Calculated properties

r2SCAN meta-GGA run on Pd4Se [#114], (103) face finished: surface energy = 1.2 J/m2
r2SCAN meta-GGA run on La5Si4 [#92], (110) face finished: surface energy = 0.9 J/m2
DFT (PBEsol) run on La2Ni [Pnma], (011) surface, no spin finished: surface energy = 0.9 J/m2
r2SCAN meta-GGA run on B2 YCd [Pm-3m], (111) surface finished: surface energy = 1.2 J/m2